Calculated properties

* FeMg2NdO6 [Pc, No. 7]: r²SCAN+U bulk elastic modulus 144 GPa
* SnCu2Th2 [Cmmm, No. 65]: r²SCAN+rVV10 bulk elastic modulus 92 GPa
* MgCaBaP2 [P3m1, No. 156]: r2SCAN bulk elastic modulus 47 GPa
* TlLi5Cl8 [Cmmm, No. 65]: r2SCAN bulk elastic modulus 24 GPa